First-principles data

formula, space group, system, method, result
Bi2O3, P-421c, "Zr on Bi's site, in the growth that favours it most", r²SCAN with HSE06 band edges, formation energy with Fermi level in mid gap 0.38 eV
Pr5Si2O8(SeO3)3F, "P-1, no. 2", "P-for-Si substitution (PSi), site 2i at 0.12 0.72 0.38", r²SCAN with HSE06 band edges, unpaired electrons (charge +1) 0.00; unpaired electrons (charge 0) 1; unpaired electrons (charge -1) 0.00
MgBi2, "Cmcm, no. 63", -, r²SCAN+rVV10, states at Fermi level with spin-orbit coupling 0.46 per eV per atom
Ir3Ge(110), "I4/mcm, no. 140", "Ir2Ge2-terminated, with Ir beneath", r²SCAN, work function 4.71 eV
TbNiGa(100), "Pnma, no. 62", "Tb-terminated, with Tb beneath", r²SCAN, work function 3.02 eV
chalcopyrite AgGaS2, I-42d, Ag vacancy, HSE, transition level above valence band (0/-1) 0.11 eV; transition level below conduction band (0/-1) 2.17 eV
tin(II) metaphosphate(100), "P21/c, no. 14", "Sn-terminated, with O beneath", r²SCAN+rVV10, cleavage energy 15.5 meV/Å²; tensile surface stress averaged over directions 0.3 N/m
CdCON2H4Cl2, P-1, "S on Cl's site, site 2i at 0.19 0.69 0.99", r²SCAN+rVV10 with HSE06 band edges, emission width at 300 K (electron capture at charge 0) 0.57 eV
BiSbI6, "C2, no. 5", -, r²SCAN+rVV10, exfoliation energy 12.0 meV/Å²; exfoliation energy 73 meV/atom; exfoliation energy from a better stacking 12.3 meV/Å²
C8H8Cu2N8, P21/c, "O on N's site, site 4e at 0.06 0.2 0.72", r²SCAN+rVV10 with HSE06 band edges, zero phonon line (hole capture at charge 0) 2.39 eV; relaxation energy (hole capture at charge 0) 0.70 eV; mean phonon energy (hole capture at charge 0) 103 meV; classical barrier to nonradiative capture (hole capture at charge 0) 1.03 eV; emission peak if radiative (hole capture at charge 0) 1.69 eV; emission width at 300 K (hole capture at charge 0) 0.64 eV
Zn2AlO2N, "Cmc21, no. 36", "neutral Zn vacancy (VZn), Zn-rich", r²SCAN, formation energy 5.08 eV
L10 VIr, P4/mmm, "(100) surface, ending in Ir over V", r²SCAN, work function 4.52 eV